{"formula": "monoclinic aluminum orthoniobate", "case": "iridium-for-niobium substitution, 16.7% Ir doping", "xc": "PBEsol", "remark": "doubtful", "calculated widest gap near the Fermi level [eV]": 1.203}